Simulation summary

Task: estimate the HSE06 on r²SCAN geometries result for an O atom (bonded to 1 In and 2 Ga at 1.88 to 2.26 Å) (the lower in coupling of 2 such) in amorphous In-Ga oxide (In:Ga = 1:1) (defect-free, quenched sample 5) (remark: such values missed their lab check; a learned potential made the glass).
Answer: quadrupole coupling C_Q of ¹⁷O 3.20 MHz

Task: estimate the HSE06 on r²SCAN geometries result for an O atom (bonded to 3 Ga at 1.84 to 2.01 Å) in a-GaZnO (Ga:Zn = 1:1) (defect-free, quenched sample 4) (remark: such values missed their lab check; a learned potential made the glass).
Answer: quadrupole coupling C_Q of ¹⁷O 5.21 MHz

Task: estimate the LAK on r²SCAN geometries result for an O atom (bonded to 3 In and 1 Zn; 2.74 Å from the defect) at an O vacancy holding one H (charge -1; as H on metal; the missing O was bonded to 4 Zn; nearest metals Zn at 1.6 Å, Zn at 1.6 Å, Zn at 1.8 Å, Zn at 2.1 Å and Zn at 3.3 Å) in a-InZnO (In:Zn = 1:2) (remark: such values missed their lab check; a learned potential made the glass; it may ionize in a larger cell; metals trap two of the electrons, and in HSE06 such forms are almost never as stable as charge +1).
Answer: quadrupole coupling C_Q of ¹⁷O -2.13 MHz

Task: estimate the LAK on r²SCAN geometries result for an O atom (bonded to 4 Zn; 3.10 Å from the defect) at interstitial H (charge +1; as a hydroxyl; nearest metals Zn at 2.4 Å, Zn at 2.5 Å, Zn at 2.6 Å, Zn at 2.6 Å and Ga at 2.8 Å) in a-GaZnO (Ga:Zn = 1:5) (remark: such values missed their lab check; a learned potential made the glass).
Answer: quadrupole coupling C_Q of ¹⁷O -2.01 MHz

Q: What does r2SCAN give for an O atom (bonded to 2 In and 1 Ga; 2.59 Å from the defect) at an O vacancy holding one H (charge +1; as H on metal; the missing O was bonded to 1 In, 2 Ga and 1 Zn; nearest metals Ga at 1.9 Å, In at 2.4 Å, Zn at 2.5 Å, Ga at 2.6 Å and Ga at 3.5 Å) in amorphous InGaZnO_x (In/Ga/Zn molar ratio 3/2/1) (remark: such values missed their lab check; a learned potential made the glass; the sign means little, as η is near 1)?
A: The quadrupole coupling C_Q of ¹⁷O is 5.36 MHz and the field-gradient asymmetry η is 0.94.

Task: estimate the HSE06 on r²SCAN geometries result for an O atom (bonded to 2 Ga and 2 Zn; 3.52 Å from the defect) at an O vacancy holding two H (charge +2; as one H on metal and a hydroxyl; the missing O was bonded to 1 Ga and 3 Zn; nearest metals Ga at 1.6 Å, Zn at 2.1 Å, Zn at 2.1 Å, Zn at 2.6 Å and In at 3.4 Å) in amorphous InGaZnO_x (In/Ga/Zn molar ratio 1/3/6) (remark: such values missed their lab check; a learned potential made the glass).
Answer: quadrupole coupling C_Q of ¹⁷O -2.47 MHz

Q: What does HSE06 on r²SCAN geometries give for an O atom (bonded to 1 In and 2 Ga; 2.87 Å from the defect) at an O vacancy holding one H (charge -1; as H on metal; the missing O was bonded to 1 Ga and 3 Zn; nearest metals Ga at 1.8 Å, Zn at 1.9 Å, Zn at 2.5 Å, Zn at 2.9 Å and Zn at 3.3 Å) in amorphous InGaZnO_x (In/Ga/Zn molar ratio 2/1/3) (remark: such values missed their lab check; a learned potential made the glass; it may ionize in a larger cell; metals trap two of the electrons, and in HSE06 such forms are almost never as stable as charge +1)?
A: The quadrupole coupling C_Q of ¹⁷O is 4.56 MHz.

Q: What does HSE06 on r²SCAN geometries give for an O atom (bonded to 3 Ga; 3.38 Å from the defect) at an O vacancy holding one H (charge +1; as H on metal; the missing O was bonded to 2 Ga and 1 Zn; nearest metals Ga at 1.7 Å, Zn at 1.8 Å, Ga at 3.0 Å, Zn at 3.3 Å and Ga at 3.5 Å) in a-GaZnO (Ga:Zn = 2:1) (remark: such values missed their lab check; a learned potential made the glass)?
A: The quadrupole coupling C_Q of ¹⁷O is 6.16 MHz.

Q: What does HSE06 on r²SCAN geometries give for an O atom (bonded to 3 In and 1 Ga; 2.84 Å from the defect) at an O vacancy holding one H (charge -1; as H on metal; the missing O was bonded to 2 In and 1 Ga; nearest metals Ga at 1.9 Å, In at 2.1 Å, In at 2.3 Å, In at 3.2 Å and Ga at 3.3 Å) in amorphous In-Ga oxide (In:Ga = 2:1) (remark: such values missed their lab check; a learned potential made the glass; metals trap two of the electrons, and in HSE06 such forms are almost never as stable as charge +1)?
A: The quadrupole coupling C_Q of ¹⁷O is -1.12 MHz.

Q: What does HSE06 on r²SCAN geometries give for an O atom (bonded to 3 Ga; 3.42 Å from the defect) at an O vacancy (charge +2; the missing O was bonded to 3 Ga; nearest metals Ga at 2.1 Å, Ga at 2.6 Å, Ga at 2.7 Å, Ga at 2.9 Å and Ga at 3.8 Å) in a-GaZnO (Ga:Zn = 5:1) (remark: such values missed their lab check; a learned potential made the glass; includes a lasting rearrangement of the glass)?
A: The quadrupole coupling C_Q of ¹⁷O is 7.01 MHz.

Task: estimate the HSE06 on r²SCAN geometries result for an O atom (bonded to 1 In and 3 Zn; to 1 In and 2 Zn without the defect; 3.02 Å from the defect) at an O vacancy (charge 0; the missing O was bonded to 1 In and 3 Zn; nearest metals In at 1.5 Å, Zn at 1.9 Å, Zn at 2.2 Å, Zn at 2.9 Å and Zn at 3.3 Å) in a-InZnO (In:Zn = 1:1) (remark: such values missed their lab check; a learned potential made the glass).
Answer: quadrupole coupling C_Q of ¹⁷O -3.44 MHz

Q: What does HSE06 on r²SCAN geometries give for an O atom (bonded to 2 Ga and 1 Zn; 3.94 Å from the defect) at an O vacancy holding one H (charge -1; as H on metal; the missing O was bonded to 1 In and 2 Ga; nearest metals In at 1.7 Å, Ga at 1.9 Å, Ga at 1.9 Å, Ga at 3.2 Å and Ga at 3.6 Å) in amorphous InGaZnO_x (In/Ga/Zn molar ratio 1/4/1) (remark: such values missed their lab check; a learned potential made the glass; metals trap two of the electrons, and in HSE06 such forms are almost never as stable as charge +1; the sign means little, as η is near 1)?
A: The quadrupole coupling C_Q of ¹⁷O is -5.11 MHz.

Task: estimate the LAK on r²SCAN geometries result for an O atom (bonded to 1 Ga and 3 Zn; to 1 Ga and 2 Zn without the defect; 3.01 Å from the defect) at an O vacancy (charge +2; the missing O was bonded to 2 Ga and 1 Zn; nearest metals Ga at 1.9 Å, Zn at 2.1 Å, Ga at 2.6 Å, Ga at 3.2 Å and Zn at 3.3 Å) in amorphous InGaZnO_x (In/Ga/Zn molar ratio 1/3/2) (remark: such values missed their lab check; a learned potential made the glass).
Answer: quadrupole coupling C_Q of ¹⁷O 3.62 MHz

Q: What does LAK on r²SCAN geometries give for an O atom (bonded to 4 In; 3.44 Å from the defect) at an O vacancy holding one H (charge -1; as H on metal; the missing O was bonded to 4 In; nearest metals In at 1.7 Å, In at 2.4 Å, In at 2.5 Å, In at 2.5 Å and Zn at 2.8 Å) in a-InZnO (In:Zn = 2:1) (remark: such values missed their lab check; a learned potential made the glass; it may ionize in a larger cell; metals trap two of the electrons, and in HSE06 such forms are almost never as stable as charge +1; includes a lasting rearrangement of the glass)?
A: The quadrupole coupling C_Q of ¹⁷O is -2.30 MHz.

Task: estimate the r2SCAN result for an O atom (bonded to 1 In, 1 Ga and 1 Zn; 3.12 Å from the defect) at interstitial H (charge -1; as H on metal; nearest metals Zn at 1.7 Å, Ga at 1.9 Å, Zn at 2.4 Å, Ga at 2.5 Å and In at 3.4 Å) in amorphous InGaZnO_x (In/Ga/Zn molar ratio 1/2/1) (remark: such values missed their lab check; a learned potential made the glass; usually not the lowest form at this charge).
Answer: quadrupole coupling C_Q of ¹⁷O -3.67 MHz and field-gradient asymmetry η 0.73

Q: What does HSE06 on r²SCAN geometries give for an O atom (bonded to 1 Ga and 2 Zn; 3.90 Å from the defect) at interstitial H (charge -1; as a hydroxyl; nearest metals Zn at 2.4 Å, Zn at 2.5 Å, Zn at 2.5 Å, Ga at 2.5 Å and Zn at 2.9 Å) in amorphous In-Ga-Zn oxide (In:Ga:Zn = 1:1:2) (remark: such values missed their lab check; a learned potential made the glass; it may ionize in a larger cell; metals trap two of the electrons, and in HSE06 such forms are almost never as stable as charge +1)?
A: The quadrupole coupling C_Q of ¹⁷O is 4.42 MHz.

Q: What does r2SCAN give for an O atom (bonded to 4 In; 3.32 Å from the defect) at interstitial H (charge -1; as a hydroxyl; nearest metals In at 2.5 Å, In at 2.6 Å, In at 2.8 Å, In at 2.8 Å and In at 3.0 Å) in non-crystalline In2O3 (remark: such values missed their lab check; a learned potential made the glass; it may ionize in a larger cell; metals trap two of the electrons, and in HSE06 such forms are almost never as stable as charge +1; includes a lasting rearrangement of the glass)?
A: The quadrupole coupling C_Q of ¹⁷O is -1.83 MHz and the field-gradient asymmetry η is 0.71.

Task: estimate the r2SCAN result for an O atom (bonded to 2 Ga and 1 Zn at 1.84 to 1.98 Å) in a-GaZnO (Ga:Zn = 1:2) (defect-free, quenched sample 5) (remark: such values missed their lab check; a learned potential made the glass).
Answer: quadrupole coupling C_Q of ¹⁷O 5.15 MHz and field-gradient asymmetry η 0.81

Q: What does HSE06 on r²SCAN geometries give for an O atom (bonded to 1 In, 1 Ga and 1 Zn; 3.52 Å from the defect) at interstitial H (charge -1; as a hydroxyl; nearest metals In at 2.7 Å, In at 2.7 Å, In at 2.7 Å, In at 2.8 Å and Ga at 3.1 Å) in amorphous In-Ga-Zn oxide (In:Ga:Zn = 3:1:1) (remark: such values missed their lab check; a learned potential made the glass; metals trap two of the electrons, and in HSE06 such forms are almost never as stable as charge +1; includes a lasting rearrangement of the glass)?
A: The quadrupole coupling C_Q of ¹⁷O is 4.73 MHz.

Q: What does HSE06 on r²SCAN geometries give for an O atom (bonded to 1 In and 2 Ga; 3.94 Å from the defect) at interstitial H (charge -1; as a hydroxyl; nearest metals Ga at 2.4 Å, In at 2.5 Å, Ga at 2.7 Å, Zn at 2.7 Å and In at 2.7 Å) in amorphous InGaZnO_x (In/Ga/Zn molar ratio 2/1/1) (remark: such values missed their lab check; a learned potential made the glass; metals trap two of the electrons, and in HSE06 such forms are almost never as stable as charge +1; includes a lasting rearrangement of the glass)?
A: The quadrupole coupling C_Q of ¹⁷O is 6.51 MHz.

Q: What does HSE06 on r²SCAN geometries give for an O atom (bonded to 4 In; 2.94 Å from the defect) (the higher in coupling of 2 such) at an O vacancy holding two H (charge 0; as two H on metals; the missing O was bonded to 4 In; nearest metals In at 2.2 Å, In at 2.2 Å, In at 2.2 Å, In at 2.4 Å and In at 3.7 Å) in a-InGaO (In:Ga = 3:1) (remark: such values missed their lab check; a learned potential made the glass)?
A: The quadrupole coupling C_Q of ¹⁷O is 2.09 MHz.

Q: What does HSE06 on r²SCAN geometries give for an O atom (bonded to 3 Ga; 1.66 Å from the defect) at an O vacancy with two H 4.0 and 5.8 Å away (charge +2; as one H on metal and a hydroxyl; the missing O was bonded to 3 Ga; the metals nearest to the vacant site are Ga at 2.1 Å, Ga at 2.2 Å, Ga at 2.6 Å, Ga at 2.8 Å and Ga at 3.0 Å) in a-InGaO (In:Ga = 1:5) (remark: such values missed their lab check; a learned potential made the glass; includes a lasting rearrangement of the glass)?
A: The quadrupole coupling C_Q of ¹⁷O is -3.82 MHz.

Task: estimate the r2SCAN result for an O atom (bonded to 3 Ga; 2.55 Å from the defect) (the higher in coupling of 2 such) at an O vacancy holding one H (charge +1; as H on metal; the missing O was bonded to 3 Ga; nearest metals Ga at 1.9 Å, Ga at 2.1 Å, Ga at 2.1 Å, Ga at 3.0 Å and Ga at 3.2 Å) in non-crystalline Ga2O3 (remark: such values missed their lab check; a learned potential made the glass; the sign means little, as η is near 1).
Answer: quadrupole coupling C_Q of ¹⁷O 5.16 MHz and field-gradient asymmetry η 0.90

Task: estimate the HSE06 on r²SCAN geometries result for an O atom (bonded to 1 In and 3 Zn at 1.97 to 2.08 Å) in a-InGaZnO4 (cooling rate 3 K/ps) (defect-free, quenched sample 6) (remark: such values missed their lab check; a learned potential made the glass).
Answer: quadrupole coupling C_Q of ¹⁷O -2.69 MHz